{"formula": "aqueous Ge–H oxidation of germanium, modeled as a GeH2(GeH3)-H cluster, with H2SO5 as the oxidant", "case": "3 extra explicit H2O, preassociated etchant at 1 mol/L, concerted oxidation", "xc": "ωB97M-V/C-PCM//B3LYP-D4", "remark": "this method missed its lab check; the change with temperature is unreliable; B3LYP-D4 and ωB97M-V disagree, so the saddle may be misplaced; probably too high, as this functional overestimates saddles with a long O-O bond; ωB97M-V's barriers for Ge and SiGe are far above those from measured etch rates", "log10(k_Eyring/s⁻¹) per bond at 80 °C with 1 mol/L pre-associated etchant": -11.3, "log10(k_Eyring/s⁻¹) per bond at 130 °C with 1 mol/L pre-associated etchant": -9.2}
{"formula": "aqueous cleavage of the Si-As bond of SiH2(OH)-AsH2 (a cluster model of arsenic-doped silicon) by water (helped by NH3)", "case": "extra explicit waters: 3, etchant: 1 M, mechanism: associative", "xc": "LC-ωPBE-D3(BJ)/SMD//B3LYP-D4", "remark": "this method missed its lab check; the change with temperature is unreliable", "per-bond log10 TST rate (rate in s⁻¹) for 1 M etchant at T = 80 °C": 4.4}
{"formula": "Si-Si bond of SiF-Si at a corner of an H-terminated ten-atom silicon cluster (a (111) surface model), oxidized by the HO2⁻ anion in water", "case": "multistep oxidation in 1 M etchant with 3 extra explicit solvent waters", "xc": "PBE0-D3(BJ)/SMD//B3LYP-D4", "remark": "this method missed its lab check; the change with temperature is unreliable", "per-bond log10 TST rate (rate in s⁻¹) for 1 M etchant at T = 80 °C": 5.6}
{"formula": "the aqueous cleavage of the Sc-N bond of Sc(OH)2(H2O)-NHSc(OH)2(H2O) (a cluster model of ScN) by HCl", "case": "3 further explicit waters, etchant at 1 mol/L, its parts already together, a path on which the metal first binds the new group", "xc": "r2SCAN-D4/SMD//B3LYP-D4", "remark": "this method missed its lab check; the metal has fewer neighbors than in many solids, so may react far more easily than its film; the metal may hold too few waters; ωB97M-V's barriers on metals are below measured ones; forms with a further bridge, which can be much lower, were left out", "log10(k_Eyring/s⁻¹) per bond at 25 °C with 1 mol/L pre-associated etchant": 4.2}
{"formula": "the aqueous cleavage of the Si-O bond of Si(OH)2F-OSiH3 (a cluster model of SiO2) by OH⁻", "case": "4 further explicit waters, etchant at 1 mol/L, associative path", "xc": "LC-ωPBE-D3(BJ)/SMD//B3LYP-D4", "remark": "this method missed its lab check; the change with temperature is unreliable", "per-bond log10 TST rate (rate in s⁻¹) for 1 M etchant at T = 80 °C": 3.5}
{"formula": "the aqueous cleavage of the Ge-Ge bond of GeH2-Ge on an edge of a ten-atom cage cut from germanium and capped with H, as on a (100) face (a cluster model of germanium) by HF2⁻", "case": "3 further explicit waters, etchant at 1 mol/L, direct path with no adduct", "xc": "ωB97M-V/C-PCM//B3LYP-D4", "remark": "this method missed its lab check; the change with temperature is unreliable; rough, as its top isn't a saddle; ωB97M-V's barriers for Ge and SiGe are far above those from measured etch rates", "per-bond log10 TST rate (rate in s⁻¹) for 1 M etchant at T = 80 °C": -9.3}
{"formula": "aqueous cleavage of the Si-Si bond of Si(OH)3-SiH2BH3⁻ (a cluster model of boron-doped silicon) by water", "case": "neat H₂O, associative path, 3 added explicit H₂O", "xc": "DLPNO-CCSD(T)/CBS//B3LYP-D4 plus ωB97M-V/SMD solvation", "remark": "this method missed its lab check; the change with temperature is unreliable", "decadic logarithm of the Eyring–Polanyi rate per bond in s⁻¹ at 80 °C in neat water": -13.8, "decadic logarithm of the Eyring–Polanyi rate per bond in s⁻¹ at 160 °C in neat water": -10.6}
{"formula": "aqueous-phase scission of the silicon–oxygen bond in SiF3-OSi(OH)3 (a molecular model for SiO2) by H3PO4", "case": "extra explicit waters: 6, etchant: 1 M, mechanism: associative", "xc": "PBE0-D3(BJ)/SMD//B3LYP-D4", "remark": "this method missed its lab check; the change with temperature is unreliable; a lower path may exist", "per-bond log10 TST rate (rate in s⁻¹) for 1 M etchant at T = 80 °C": 4.6, "per-bond log10 TST rate (rate in s⁻¹) for 1 M etchant at T = 160 °C": 4.0}
{"formula": "aqueous cleavage of the Si-Sb bond of SiH2(OH)-SbH2 (a cluster model of antimony-doped silicon) by HF with H3O⁺", "case": "3 extra explicit H2O, [preassociated etchant] = 1 M, associative mechanism", "xc": "r2SCAN-D4/SMD//B3LYP-D4", "remark": "this method missed its lab check; the change with temperature is unreliable", "log10(k_Eyring/s⁻¹) per bond at 80 °C with 1 mol/L pre-associated etchant": -0.1}
{"formula": "Si-H bond scission in SiH2(NH2)-H by OH⁻ in aqueous solution, as a model of hydrogen-rich nitride or polysilazane", "case": "extra explicit waters: 3, etchant: 1 M, mechanism: associative", "xc": "DLPNO-CCSD(T)/CBS//B3LYP-D4 plus ωB97M-V/SMD solvation", "remark": "this method missed its lab check; the change with temperature is unreliable", "per-bond log10 TST rate (rate in s⁻¹) for 1 M etchant at T = 80 °C": 4.2}
{"formula": "Si-O bond breaking by H2O in the water-solvated Si(OH)2F-OSi(OH)3 cluster model of SiO2", "case": "neat H₂O, associative path, 6 added explicit H₂O", "xc": "r2SCAN-D4/SMD//B3LYP-D4", "remark": "this method missed its lab check; the change with temperature is unreliable", "decadic logarithm of the Eyring–Polanyi rate per bond in s⁻¹ at 80 °C in neat water": 5.8, "decadic logarithm of the Eyring–Polanyi rate per bond in s⁻¹ at 160 °C in neat water": 5.4}
{"formula": "aqueous-phase scission of the silicon–oxygen bond in Si(OH)2F-OSi(OH)3 (a molecular model for SiO2) by HF", "case": "1 further explicit water, etchant at 1 mol/L, associative path", "xc": "ωB97M-V/C-PCM//B3LYP-D4", "remark": "this method missed its lab check; the change with temperature is unreliable", "per-bond log10 TST rate (rate in s⁻¹) for 1 M etchant at T = 80 °C": 2.3}
{"formula": "Si–Si bond oxidation in Si(OH)3-SiH(SiH3)2 (Si cluster model) by aqueous HO2⁻", "case": "multistep oxidation in 1 M etchant with 3 extra explicit solvent waters", "xc": "r2SCAN-D4/SMD//B3LYP-D4", "remark": "this method missed its lab check; the change with temperature is unreliable", "per-bond log10 TST rate (rate in s⁻¹) for 1 M etchant at T = 80 °C": 7.3}
{"formula": "Si–N bond cleavage in SiF3-N(CH3)SiH3 (a cluster model of SiCN) by OH⁻ in aqueous solution", "case": "extra explicit waters: 3, etchant: 1 M, mechanism: associative", "xc": "LC-ωPBE-D3(BJ)/SMD//B3LYP-D4", "remark": "this method missed its lab check; the change with temperature is unreliable; ωB97M-V's Si-N barriers are far below those from measured etch rates", "per-bond log10 TST rate (rate in s⁻¹) for 1 M etchant at T = 80 °C": 5.1}
{"formula": "Si–O bond cleavage in Si(OH)F2-OSiH3 (a cluster model of SiO2) by OH⁻ in aqueous solution", "case": "extra explicit waters: 2, etchant: 1 M, mechanism: associative", "xc": "r2SCAN-D4/SMD//B3LYP-D4", "remark": "this method missed its lab check; the change with temperature is unreliable", "per-bond log10 TST rate (rate in s⁻¹) for 1 M etchant at T = 80 °C": 5.6}
{"formula": "aqueous cleavage of the Si-O bond of the silicon oxynitride cluster model Si(NH2)3-OSiH3 by HF with HCl", "case": "3 extra explicit H2O, [preassociated etchant] = 1 M, associative mechanism", "xc": "ωB97M-V/C-PCM//B3LYP-D4", "remark": "this method missed its lab check; the change with temperature is unreliable; probably overstates the barrier, as another protonated group would leave first", "log10(k_Eyring/s⁻¹) per bond at 80 °C with 1 mol/L pre-associated etchant": -1.4}
{"formula": "aqueous HF + H3O⁺ etch step on an oxidized Mo nitride surface (cluster MoO2(OH)-NHMoO2OH, Mo-N bond broken)", "case": "1 M pre-complexed etchant, +3 explicit H2O, new metal-ligand bond forms first", "xc": "ωB97M-V/C-PCM//B3LYP-D4", "remark": "this method missed its lab check; the change with temperature is unreliable; the metal has fewer neighbors than in many solids, so may react far more easily than its film; the metal may hold too few waters; ωB97M-V's barriers on metals are below measured ones; forms with a further bridge, which can be much lower, were left out", "log10(k_Eyring/s⁻¹) per bond at 80 °C with 1 mol/L pre-associated etchant": 6.7}
{"formula": "cleavage of the Ge–O bond in Ge(OH)3-OH by OH⁻ in aqueous solution", "case": "extra explicit waters: 3, etchant: 1 M, mechanism: associative", "xc": "DLPNO-CCSD(T)/CBS//B3LYP-D4 plus ωB97M-V/SMD solvation", "remark": "this method missed its lab check; the change with temperature is unreliable", "per-bond log10 TST rate (rate in s⁻¹) for 1 M etchant at T = 80 °C": 5.9}
{"formula": "oxidation by aqueous H2O2 plus NH3 of the Si-Si back bond of SiH2-Si on an edge of an H-capped Si10 cluster ((100) model)", "case": "3 extra waters included explicitly, relative to the preassociated etchant at 1 M, multistep oxidation path", "xc": "r2SCAN-D4/SMD//B3LYP-D4", "remark": "this method missed its lab check; the change with temperature is unreliable", "log10(k_Eyring/s⁻¹) per bond at 80 °C with 1 mol/L pre-associated etchant": 3.4}
{"formula": "reaction of the F⁻ anion with the silicon nitride model compound Si(NH2)3-NH2 to break the Si–N bond under aqueous conditions", "case": "extra explicit waters: 2, etchant: 1 M, mechanism: associative", "xc": "LC-ωPBE-D3(BJ)/SMD//B3LYP-D4", "remark": "this method missed its lab check; the change with temperature is unreliable; ωB97M-V's Si-N barriers are far below those from measured etch rates", "per-bond log10 TST rate (rate in s⁻¹) for 1 M etchant at T = 80 °C": 0.4}
{"formula": "In-As bond breaking by H2O in the water-solvated In(OH)2(H2O)-AsH2 cluster model of InAs", "case": "hydrolysis in pure water, 2 additional explicit water molecules", "xc": "LC-ωPBE-D3(BJ)/SMD//B3LYP-D4", "remark": "this method missed its lab check; the change with temperature is unreliable; the metal has fewer neighbors than in many solids, so may react far more easily than its film; the metal may hold too few waters; ωB97M-V's barriers on metals are below measured ones", "decadic logarithm of the Eyring–Polanyi rate per bond in s⁻¹ at 80 °C in neat water": -1.4, "decadic logarithm of the Eyring–Polanyi rate per bond in s⁻¹ at 160 °C in neat water": -0.6}
{"formula": "the aqueous cleavage of the Si-O bond of SiF3-OSi(OH)3 (a cluster model of SiO2) by HO2⁻ (keeping its O-O bond)", "case": "3 further explicit waters, etchant at 1 mol/L, associative path", "xc": "ωB97M-V/C-PCM//B3LYP-D4", "remark": "this method missed its lab check; the change with temperature is unreliable", "per-bond log10 TST rate (rate in s⁻¹) for 1 M etchant at T = 80 °C": 4.3}
{"formula": "Br2-induced oxidation in water of the Ga–As linkage in a GaCl2(H2O)–AsH2 cluster representing GaAs", "case": "multistep oxidation in 1 M etchant with 3 extra explicit solvent waters", "xc": "ωB97M-V/C-PCM//B3LYP-D4", "remark": "this method missed its lab check; the change with temperature is unreliable; the metal has fewer neighbors than in many solids, so may react far more easily than its film; the metal may hold too few waters; ωB97M-V's barriers on metals are below measured ones", "per-bond log10 TST rate (rate in s⁻¹) for 1 M etchant at T = 80 °C": 10.9}
{"formula": "aqueous-phase scission of the zinc–sulfur bond in Zn(OH)(H2O)2-SH (a molecular model for ZnS) by HF", "case": "explicit solvation by 3 further H2O, 1 mol dm⁻³ etchant, mechanism in which the metal first coordinates the new ligand", "xc": "PBE0-D3(BJ)/SMD//B3LYP-D4", "remark": "this method missed its lab check; the change with temperature is unreliable; the metal has fewer neighbors than in many solids, so may react far more easily than its film; the metal may hold too few waters; ωB97M-V's barriers on metals are below measured ones", "per-bond log10 TST rate (rate in s⁻¹) for 1 M etchant at T = 80 °C": 2.0}
{"formula": "silicon nitride wet-etch step in which water, aided by H3PO4, cleaves the Si-N bond of the model cluster Si(NH2)F2-N(SiH3)2 in aqueous solution", "case": "extra explicit waters: 3, etchant: 1 M, mechanism: associative", "xc": "PBE0-D3(BJ)/SMD//B3LYP-D4", "remark": "this method missed its lab check; the change with temperature is unreliable; probably overstates the barrier, as another protonated group would leave first; another of the molecules may react from a side branch more easily; ωB97M-V's Si-N barriers are far below those from measured etch rates", "per-bond log10 TST rate (rate in s⁻¹) for 1 M etchant at T = 80 °C": 6.2}
{"formula": "Si–Si bond scission in SiH(SiH3)(OH)-SiH3 (Si cluster model) by aqueous F⁻ in the presence of NH4⁺", "case": "3 extra explicit H2O, [preassociated etchant] = 1 M, associative mechanism", "xc": "PBE0-D3(BJ)/SMD//B3LYP-D4", "remark": "this method missed its lab check; the change with temperature is unreliable", "log10(k_Eyring/s⁻¹) per bond at 80 °C with 1 mol/L pre-associated etchant": 2.1}
{"formula": "Si-C oxidation in Si(OH)2F-CH3 (carbon-doped oxide low-k cluster model) by H2O2 with F⁻, aqueous", "case": "3 extra waters included explicitly, relative to the preassociated etchant at 1 M, multistep oxidation path", "xc": "ωB97M-V/C-PCM//B3LYP-D4", "remark": "this method missed its lab check; the change with temperature is unreliable; probably too high, as this functional overestimates saddles with a long O-O bond", "log10(k_Eyring/s⁻¹) per bond at 80 °C with 1 mol/L pre-associated etchant": -9.5}
{"formula": "aqueous-phase reaction of HF2⁻ with Ge(OH)2F-GeH3 (Ge cluster model) that breaks the Ge-Ge bond", "case": "extra explicit waters: 3, etchant: 1 M, mechanism: associative", "xc": "PBE0-D3(BJ)/SMD//B3LYP-D4", "remark": "this method missed its lab check; the change with temperature is unreliable; B3LYP-D4 and ωB97M-V disagree, so the saddle may be misplaced; ωB97M-V's barriers for Ge and SiGe are far above those from measured etch rates", "per-bond log10 TST rate (rate in s⁻¹) for 1 M etchant at T = 80 °C": -9.6}
{"formula": "Si–Si bond scission by OH⁻ in water for the silicon model cluster Si(SiH3)(OH)2–SiH3", "case": "extra explicit waters: 2, etchant: 1 M, mechanism: associative", "xc": "PBE0-D3(BJ)/SMD//B3LYP-D4", "remark": "this method missed its lab check; the change with temperature is unreliable", "per-bond log10 TST rate (rate in s⁻¹) for 1 M etchant at T = 80 °C": 5.1}
{"formula": "aqueous cleavage of the Si-O bond of Si-OH at a bridgehead of the cage Si(OSiH2O)3SiH (a cluster model of SiO2) by water", "case": "neat H₂O, associative path, 3 added explicit H₂O", "xc": "r2SCAN-D4/SMD//B3LYP-D4", "remark": "this method missed its lab check; the change with temperature is unreliable", "decadic logarithm of the Eyring–Polanyi rate per bond in s⁻¹ at 80 °C in neat water": 0.2, "decadic logarithm of the Eyring–Polanyi rate per bond in s⁻¹ at 160 °C in neat water": 0.6}
{"formula": "aqueous cleavage of the Si-O bond of Si(OH)-O at a corner of the cube Si8O12, whose other corners bear H (a cluster model of SiO2) by water (helped by H3PO4)", "case": "extra explicit waters: 3, etchant: 1 M, mechanism: associative", "xc": "PBE0-D3(BJ)/SMD//B3LYP-D4", "remark": "this method missed its lab check; the change with temperature is unreliable", "per-bond log10 TST rate (rate in s⁻¹) for 1 M etchant at T = 80 °C": -2.6, "per-bond log10 TST rate (rate in s⁻¹) for 1 M etchant at T = 160 °C": -1.8}
{"formula": "Ti-O hydrolysis step in acidic wet etching of TiO2 (modeled by the Ti(OH)3-OTi(OH)3 cluster) with aqueous H3O⁺", "case": "1 extra explicit H2O, 1 M etchant, hydrolysis", "xc": "ωB97M-V/C-PCM//B3LYP-D4", "remark": "this method missed its lab check; the change with temperature is unreliable; the metal has fewer neighbors than in many solids, so may react far more easily than its film; the metal may hold too few waters; with so few waters the barrier may be far off; ωB97M-V's barriers on metals are below measured ones; forms with a further bridge, which can be much lower, were left out", "per-bond log10 TST rate (rate in s⁻¹) for 1 M etchant at T = 80 °C": 2.6, "per-bond log10 TST rate (rate in s⁻¹) for 1 M etchant at T = 160 °C": 4.4}